Within HSE06, CePtSi (space group I41md) is found to have a D(E) averaged from about 0.4 eV below to about 0.4 eV above EF of 0.916 states/eV per atom.
Within LDA, Pt on the Ni site in Ni3Ga7 (space group No. 229) (1 in 12) is found to have a D(E) averaged from about 0.4 eV below to about 0.4 eV above EF of 0.262 states/eV per atom.
Within vdW-DF2, Sr3MgPd3 (space group No. 63) is found to have a D(E) averaged from about 0.4 eV below to about 0.4 eV above EF of 0.450 states/eV per atom.
Within PBEsol, Be on the Si site in C54 titanium disilicide (1 in 24) is found to have a D(E) averaged from about 0.4 eV below to about 0.4 eV above EF of 0.415 states/eV per atom.
Within HSE06, a neutral Pd vacancy (7-fold site) in Ca3Pd7Ag2 (space group No. 12) (36-atom cell) is found to have a D(E) averaged from about 0.4 eV below to about 0.4 eV above EF of 0.271 states/eV per atom.
ZrTi3Mn2 (space group P4/mmm) was studied in BEEF-vdW, where its D(E) averaged from about 0.4 eV below to about 0.4 eV above EF equals 1.272 states/eV per atom.
Ti substituting for Y (site 2 of 2) in YSi3 (space group I4/mmm) (25% Ti) was studied in r2SCAN, where its D(E) averaged from about 0.4 eV below to about 0.4 eV above EF equals 0.431 states/eV per atom.
Within r2SCAN, K4Hf3TiS8 (space group R-3m) is found to have a D(E) averaged from about 0.4 eV below to about 0.4 eV above EF of 0.472 states/eV per atom and an energy of mixing ΔE_mix (reference states: KHfS2 and KTiS2, both in space group R-3m) of -10.37 meV per atom.
L21 Co2MnGa was studied in rVV10, where its D(E) averaged from about 0.4 eV below to about 0.4 eV above EF equals 0.737 states/eV per atom, its spin polarization around the Fermi energy equals 54.34 % and its largest atomic spin magnetic moment equals 2.632 Bohr magnetons. When Co2MnGa (Fm-3m) is measured, the ordered moment is 3 μB (L21, for Mn).
Within r2SCAN, FeRh2Se4 (space group No. 2) is found to have a D(E) averaged from about 0.4 eV below to about 0.4 eV above EF of 0.334 states/eV per atom and a largest atomic spin magnetic moment of 3.293 Bohr magnetons.
Within r2SCAN, Pt2AgGa (space group No. 69) is found to have a D(E) averaged from about 0.4 eV below to about 0.4 eV above EF of 0.252 states/eV per atom.
Neutral N on the Sn site in Fe2CoSnN (space group No. 123) (30-atom cell) was studied in SOGGA11, where its D(E) averaged from about 0.4 eV below to about 0.4 eV above EF equals 1.068 states/eV per atom, its spin polarization around the Fermi energy equals -13.63 %, its cell spin magnetic moment equals 15.55 Bohr magnetons and its largest atomic spin magnetic moment equals 1.275 Bohr magnetons.
Within HSE06, Sb on the Mo site in TiMo2TaS8 (space group No. 187) (1 in 6) is found to have a D(E) averaged from about 0.4 eV below to about 0.4 eV above EF of 0.298 states/eV per atom.
Cu substituting for Ir (next to 8 Ir and 4 Ru) in RuIr3 (space group P4/mmm) (1 in 24) was studied in PBEsol, where its D(E) averaged from about 0.4 eV below to about 0.4 eV above EF equals 0.917 states/eV per atom.
Nb on the Zr site in Zr3InC (space group No. 221) (8.33% Nb) was studied in TM (remark: doubtful: the cells may differ in a second way, such as a distortion that only some of them made, so their differences needn't come from the stated change), where its D(E) averaged from about 0.4 eV below to about 0.4 eV above EF equals 0.566 states/eV per atom.
ScIrGa (space group Pnma) was studied in PBEsol, where its D(E) averaged from about 0.4 eV below to about 0.4 eV above EF equals 0.527 states/eV per atom.
Ta on the Ti site in Ti2Co3Al (space group No. 65) (1 in 8) was studied in r2SCAN, where its D(E) averaged from about 0.4 eV below to about 0.4 eV above EF equals 0.358 states/eV per atom, its spin polarization around the Fermi energy equals 82.83 %, its cell spin magnetic moment equals 9.005 Bohr magnetons and its largest atomic spin magnetic moment equals 1.208 Bohr magnetons.
Ta3Cr8Ga (space group No. 156) was studied in optB88-vdW, where its D(E) averaged from about 0.4 eV below to about 0.4 eV above EF equals 0.857 states/eV per atom.
Within LDA, Bi on the Sb site (site 2 of 2) in CaRhSb2 (space group No. 160) (1 in 16) is found to have a D(E) averaged from about 0.4 eV below to about 0.4 eV above EF of 0.426 states/eV per atom.
Sn substituting for Zn in Mg6IrZn (space group I4/mmm) (1 in 9) was studied in PBEsol, where its D(E) averaged from about 0.4 eV below to about 0.4 eV above EF equals 0.327 states/eV per atom.
Within r2SCAN, a neutral Cu vacancy (site 3 of 5) in NiCu5 (space group No. 38) (36-atom cell) is found to have a D(E) averaged from about 0.4 eV below to about 0.4 eV above EF of 0.501 states/eV per atom.
Within r2SCAN+rVV10, TiTaCr (space group No. 74) is found to have a D(E) averaged from about 0.4 eV below to about 0.4 eV above EF of 0.938 states/eV per atom.
Within r2SCAN+rVV10, Li on the Cu site in L12 AuCu3 (space group No. 221) (1 in 24) is found to have a D(E) averaged from about 0.4 eV below to about 0.4 eV above EF of 0.283 states/eV per atom.
Neutral Mg on the Si site in Mg3Y3CuSi2 (space group No. 189) (27-atom cell) was studied in PBEsol, where its D(E) averaged from about 0.4 eV below to about 0.4 eV above EF equals 0.450 states/eV per atom.